Simulation summary

Q: What does PET-MAD-S 1.6 (machine-learned potential) give for KTl3F4 (potassium thallium fluoride) in Pm, #6?
A: The volume per atom is 20.8 A^3/atom.

Q: What does r2SCAN give for Ti6CSb2 in P-62m?
A: The E_f is -0.54 eV per atom.

Task: estimate the TM result for K3VSe4 (potassium vanadium selenide) in I-43m, #217.
Answer: volume per atom 30.0 A^3/atom

Q: What does PBE0 give for MgCdHg2Se4 (magnesium cadmium mercury selenide) in I-42m, #121 (uniaxial ε_[100] = +1.6%, ε_⊥ = 0) (remark: without LO-TO splitting)?
A: The highest Γ-point phonon frequency is 264 cm-1.